First-principles data

Y₃Zn₉In₂ intermetallic [Immm, No. 71] by DFT (r2SCAN) => ωp 3.99 eV, Fermi velocity vF (rms) 5.61 ×10⁵ m/s, interconnect figure of merit ρλ 18.4 ×10⁻¹⁶ Ω m², ωp,min 3.15 eV, ωp,max 4.81 eV, figure of merit ρλ along the optimal transport axis 13.6 ×10⁻¹⁶ Ω m²
Mg2Pt9In [P4/mmm] by DFT (r2SCAN) => G-modulus 79.6 GPa, Young's modulus 212 GPa, Poisson's ratio (μ) 0.33, density ρ 17.1 g/cm3, incompressibility K 211 GPa, elastic anisotropy index Aᵁ 0.47